F-43m SiGe with [B_Si] = 1.5×10²¹ cm⁻³ (6.25% of Si sites) (ordered alloy, periodic dopants in charge state q = 0, undoped lattice parameters from r2SCAN, w/o SOC) was studied in DFT (r2SCAN) (remark: not checked against measurements), where its impurity potential seen by holes 0.36 eV from E_V at a crystal momentum transfer of 0.80 Å⁻¹ (rms matrix element × V_cell) equals 3 eV Å³.